At the PBEsol level, wz-GaN with a cation-site Sc concentration of 45.8% (stress-free, one quasi-random Ga26Sc22N48 cell, single domain) (remark: not checked against measurements) shows an elastic constant C11 of 259 GPa, an elastic constant C12 of 140 GPa, an elastic constant C13 of 125 GPa, an elastic constant C33 of 172 GPa and an elastic constant C44 of 73 GPa.
According to rev-vdW-DF2, CHNH<sub>2</sub>* -> CHNH* + H* on γ-TiAl(110) with Al termination (remark: this method missed its lab check) has an activation barrier from the adsorbed reactant of 0.89 eV.
At the harmonic transition-state theory on r2SCAN+rVV10//rev-vdW-DF2 level, the O-transfer step from adsorbed IrO<sub>2</sub> to the Ir(111) surface, IrO<sub>2</sub>* → IrO* + O* (remark: the same calculation in rev-vdW-DF2 missed its lab check on barriers) shows a log10 of the forward rate constant in s⁻¹ (200 °C) of 5.6, a log10 of the forward rate constant in s⁻¹ (300 °C) of 6.8, a log10 of the forward rate constant in s⁻¹ (400 °C) of 7.7 and a log10 of the backward rate constant in s⁻¹ (300 °C, per site at unit coverages) of 3.0.
At the r2SCAN on r2SCAN+rVV10 geometries level, the reaction Si-C + H2O → Si-OH + H-C of one molecule with one Si-C bond in amorphous SiCN:H dielectric whose H atomic fraction is 21% (represented by Si<sub>46</sub>N<sub>32</sub>C<sub>26</sub>H<sub>28</sub>) (mean over 3 typical bonds) (remark: barely checked against measurements; the glass is a bond-switching model; this glass's gap and easiest reactions may be those of defects; probably about 0.2 eV too low, to judge by coupled cluster on molecules; many such bonds gave no path; at some sites it includes the molecule's move from another atom, where it may react more easily) shows an activation barrier (from the molecule's lowest state beside the bond) of 1.43 eV.
According to r2SCAN+rVV10, a top Al atom (originally bonded to 3 O and 3 F) carrying 1 Me2amd (the surface has 1 F fewer; Me2amd = N,N'-dimethylacetamidinate) on fluorinated α-Al2O3(0001), with 15.3 F per nm² (1.37 nm² cell) has a Bader charge of the Al atom of 2.60 e, a total Bader charge of the ligands of -0.76 e, an outward displacement of the Al atom of 1.86 Å, a length of the Al atom's shortest bond to the surface of 1.71 Å and a number of the Al atom's remaining bonds to the surface of 3.
At the B2GP-PLYP-D3(BJ)//ωB97X-D3(BJ) level, the gas-phase dissociative ionization e⁻ + SrBr → Sr + Br⁺ + 2 e⁻ (remark: not checked against measurements) shows a thermochemical threshold energy at 0 K of 15.40 eV.
At the transition-state theory on r2SCAN+rVV10 level, the reaction C6H5S* + H* → PhSH at a full inhibitor layer of benzenethiol (bound by PhSH + OH* → C6H5S* + H2O; 4.2 per nm²) on amorphous HfO<sub>2</sub> with 6.7 OH per 100 Å² of surface (1.19 nm² cell) (remark: this method missed its lab check on layers' densities and losses; one patch of a glass that a learned potential made) shows a log10 of the rate constant of desorption of the gaseous product in s⁻¹ (250 °C) of 7.3.
According to LDA + Kubo-Greenwood on PBEsol geometries, Al<sub>3</sub>Ni with an amorphous structure (melt-quenched, atoms at rest) (remark: the same calculation in r2SCAN missed its lab check on glasses; not fully relaxed; a learned potential made the glass) has a residual resistivity of 73.0 μΩ cm.
According to ωB97M-V//ωB97X-D3(BJ), the fragmentation of gaseous GeH<sub>3</sub>(OH) into GeH<sub>3</sub> and OH⁻ upon electron capture (remark: not checked against measurements) has a thermochemical threshold energy at 0 K of 2.49 eV.
At the HSE06 (partly with r2SCAN force constants) + T-matrix and Boltzmann transport level, Mo on Si's site in 4H-SiC (P63mc) (4H polytype, quasi-cubic (k) Si site, charge +2, no free-carrier scattering, 1e20 defects/cm³, averaged over directions) (remark: the same calculation in r2SCAN missed its lab check on dopants that give free carriers; from a small supercell, whose images affect the defect strongly) shows a lattice thermal conductivity at 300 K (with only the defect's mass change) of 202 W/(m K).
According to r²SCAN, interstitial O in amorphous In-Zn-O with an In/Zn atomic ratio of 5/1 (at a site where it rests at charge 0 as a peroxide ion, with O bonded to In at 2.24 Å, In at 2.26 Å, In at 2.48 Å, and O bonded to Zn at 1.99 Å, In at 2.16 Å, In at 2.47 Å) (remark: a learned potential made the glass; not checked against measurements, and a related check on crystals missed; a single hole may be bound too weakly; one site in one model; a lower form of another sort isn't counted) has a transition level below conduction band (0/-1) of 0.39 eV, a transition level below conduction band (-1/-2) of 0.55 eV, a transition level above valence band (0/-1) of 0.48 eV and a transition level above valence band (-1/-2) of 0.32 eV.
According to r2SCAN-D4//PBE0-D3(BJ), the gas-phase reaction SeH(NiPr2) → SeH + NiPr2 (remark: not checked against measurements) has a bond dissociation enthalpy at 298 K of 169.9 kJ/mol.
According to r²SCAN, an In atom (bonded to 6 O at 2.05 to 2.43 Å) in amorphous In-Ga-Zn oxide (In:Ga:Zn = 5:1:6) (defect-free, quenched sample 2) (remark: such values missed their lab check, which had only other elements; a learned potential made the glass) has a quadrupole coupling C_Q of ¹¹⁵In of -239 MHz and a field-gradient asymmetry η of 0.66.
At the ωB97X-D3(BJ) level, gaseous TiCpCl (name: chloro(cyclopentadienyl)titanium) shows a shortest Ti-C distance (center to ligand) of 2.314 Å, a longest Ti-C distance (center to ligand) of 2.378 Å, a Ti-Cl distance of 2.279 Å and a Cl-Ti-Cp angle of 178 degrees.
At the r²SCAN level, Ir_Ta substitutional defect in amorphous Ru<sub>37</sub>Ta<sub>37</sub>N<sub>26</sub> (mean over sites) (remark: a learned potential made the glass) shows a Bader charge of Ir of -0.29 e, a Bader volume of Ir of 18.4 Å³, a magnetic moment of Ir of 0.0 μB and a distance from Ir to its nearest atom of 2.11 Å.
According to r2SCAN+rVV10, antipolar orthorhombic (Pbca) ZrO<sub>2</sub> doped with 6.25 cat.% Ge (clamped to the polar phase's (111) plane at -1% biaxial strain, in its own lowest orientation, one quasi-random Zr30Ge2O64 cell) has a mean Bader charge of Ge of 2.50 e, a mean Bader charge of Zr of 2.69 e and a mean Bader charge of O of -1.34 e.
According to HSE06 at r2SCAN's lattice, a H–Fe defect pair (H<sub>i</sub>–Fe<sub>Ga</sub>) in wurtzite GaN (P6<sub>3</sub>mc) (charge 0, Cs symmetry, local vibrational mode: the 2nd highest of 4, a bend or wag of H across its bond to N) has a harmonic wavenumber of 868 cm-1.
According to harmonic transition-state theory on r2SCAN+rVV10//rev-vdW-DF2, breakdown of RuH(PF<sub>2</sub>)<sub>2</sub>(PF<sub>3</sub>)<sub>2</sub> already adsorbed on ruthenium (0001) into RuH(PF<sub>2</sub>)(PF<sub>3</sub>)<sub>2</sub>* and PF<sub>2</sub>* (remark: the same calculation in rev-vdW-DF2 missed its lab check on barriers; a bond is so stretched that an adsorbate may be little more than its pieces; the saddle has no imaginary mode on a rigid slab; the path may not begin at the reactant's pose) has a log10 of the forward rate constant in s⁻¹ (200 °C) of 10.4, a log10 of the forward rate constant in s⁻¹ (300 °C) of 10.8 and a log10 of the forward rate constant in s⁻¹ (400 °C) of 11.0.
At the PBE0-D3(BJ)//ωB97X-D3(BJ) level, the reaction NBr<sub>2</sub>(g) + e⁻ → NBr⁺(g) + Br⁻(g) + e⁻ (remark: not checked against measurements) shows a thermochemical threshold energy at 0 K of 8.96 eV.
At the optB88-vdW//rev-vdW-DF2 level, the reaction SiHCl(a) → SiH(a) + Cl(a) on IrSi(011), Si termination, b < a < c axis convention (remark: not checked against measurements) shows a reaction energy (each species adsorbed separately) of 0.03 eV.
According to TASK, the •Ga≡N3 defect near the interface of SiO<sub>2</sub> on polar-face Al<sub>0.25</sub>Ga<sub>0.75</sub>N (0.6 Å into the Al0.25Ga0.75N from interface 1, the metal face, (0001), of Al0.25Ga0.75N against SiO2) (remark: one site in one model; the same calculation in HSE06 failed its lab check on Si and SiC) has a transition level above valence band of Al0.25Ga0.75N (+1/0) of 2.51 eV and a transition level above valence band of Al0.25Ga0.75N (0/-1) of 3.61 eV.
According to PBEsol, RhAl (CsCl prototype), Σ3 (112)[1-10] symmetric tilt grain boundary, Ta on Rh site (one solute atom per 0.87 nm²) (remark: not checked against measurements) has a Rice-Wang change in the work of separation per solute atom (negative if embrittling) (solute at its most stable site on either fracture surface) of 0.11 eV.
At the transition-state theory on optB88-vdW//r2SCAN+rVV10 level, the reaction [C2H3O2]* + Hf(NMe2)4 → NMe2* + [C2H3O2]Hf(NMe2)3* (Hf(NMe2)4 = tetrakis(dimethylamido)hafnium) at a full inhibitor layer of acetic acid (bound by AcOH + OH* → C2H3O2* + H2O; 5.7 per nm²), less one molecule per cell, on OH-terminated wz-CoO(0001), 5.7 bridge-bonded OH per nm², a model for cobalt's native oxide (1.40 nm² cell, gas at 10 Pa) (remark: not checked against measurements; from a constrained structure, not a true saddle; other bonds change too; the product can fall back, so it assumes a further step that takes 1 s; the top may be a constrained point on the way into the layer; this method nearly closes the oxide's gap; with estimated vibrations) shows a log10 of the net rate per site in s⁻¹, ignoring competing reactions (150 °C) of -24.7, a log10 of the net rate per site in s⁻¹, ignoring competing reactions (250 °C) of -21.4 and a log10 of the net rate per site in s⁻¹, ignoring competing reactions (350 °C) of -19.2.
According to r2SCAN+rVV10, adsorbed W(CO)<sub>6</sub> on clean CoSi<sub>2</sub>(111) with a Si–Co–Si triple layer as the outermost layer (coverage 0.91 per nm², intact) (remark: partly dissociated, with a bond stretched by over 18%; at best metastable, as a reacted form is lower in r2SCAN+rVV10) has a shortest bond from adsorbate W to surface Si of 2.60 Å, a shortest bond from adsorbate C to surface Si of 1.97 Å, a shortest bond from adsorbate C to surface Co of 1.81 Å, a shortest bond from adsorbate O to surface Si of 1.75 Å, a largest change in W-C bond length on adsorption of 0.470 Å and a largest change in C-O bond length on adsorption of 0.247 Å.
According to r²SCAN, Ru substituting for Al at the Σ5 (310)[001] symmetric tilt grain boundary in IrAl with the CsCl structure (substituting for Al 2.0 Å from the boundary plane, one solute atom per 0.85 nm²) (remark: not checked against measurements) has a segregation energy from a substitutional site in bulk IrAl (negative if bound) of -0.98 eV.
According to HSE06 + Boltzmann transport with a constant mean free path, L12 HfIr<sub>3</sub> (r2SCAN structure) (remark: not checked against measurements) has a transverse orbital magnetoresistance Δρ/ρ (averaged over three axes, with field times mean free path at 100 T nm) of 0.51 %, a transverse orbital magnetoresistance Δρ/ρ (averaged over three axes, with field times mean free path at 1000 T nm) of 21 %, a longitudinal orbital magnetoresistance Δρ/ρ (averaged over three axes, with field times mean free path at 100 T nm) of 0.23 % and a longitudinal orbital magnetoresistance Δρ/ρ (averaged over three axes, with field times mean free path at 1000 T nm) of 5.6 %.
According to r²SCAN, Cl segregated at the Σ5 (210)[001] symmetric tilt grain boundary in fcc Rh (most stable site, one solute atom per 0.81 nm²) has a shortest Cl-Rh distance from the solute of 2.26 Å, a Bader charge of the Cl solute of -0.41 e and a Voronoi volume of the Cl solute of 15.3 Å³.
At the ωB97M-V//ωB97X-D3(BJ) level, gaseous RuOF4 (name: tetrafluorooxoruthenium) shows an electronic energy of the triplet relative to the singlet of 0.45 eV.
At the ωB97M-V//r2SCAN+rVV10 level, H2 adsorbed on model SiOCH (amorphous SiO<sub>2</sub>, methylated, Si-CH<sub>3</sub>: 2.8/nm², OH: 1.4/nm²) after the step MoF<sub>6</sub> + O-H* → O-MoF<sub>5</sub>* + HF (1.45 nm² cell) (remark: not checked against measurements; one patch of a glass that a learned potential made; the slab may have a lower form) shows a molecular adsorption energy (negative if bound) of -0.10 eV.
According to DD-PBE0 on HSE06 geometries, a vacancy–Sn defect pair (v<sub>Ga</sub>–Sn<sub>In</sub>) in GaInO<sub>4</sub>Zn (P2/m) (Ga and Zn ordered in rows, charge -1, spin 1/2, on the In site with 6 O at a mean 2.19 Å, about C1 symmetry, nucleus: Ga with 5 O at 1.81 to 2.14 Å, 2.14 Å from the atom with the most spin) (remark: the isotropic part lacks core polarization) has an isotropic ⁶⁹Ga hyperfine coupling a of -52.9 MHz and an axial ⁶⁹Ga hyperfine coupling b (A∥ = a + 2b) of -0.80 MHz.
According to harmonic transition-state theory on r2SCAN+rVV10//rev-vdW-DF2, the elementary step RuCl4* + AlCl3* → AlCl4* + RuCl3* on Al-terminated RuAl(100) (remark: the same calculation in rev-vdW-DF2 missed its lab check on barriers; a bond is so stretched that an adsorbate may be little more than its pieces; close to its periodic image, so may depend on the cell's size) has a log10 of the backward rate constant in s⁻¹ (300 °C, per site at unit coverages) of 1.0.
According to ωB97M-V//ωB97X-D3(BJ), the gas-phase dissociative electron attachment e⁻ + ScF3 → ScF2⁻ + F (remark: not checked against measurements) has a thermochemical threshold energy at 0 K of 5.65 eV.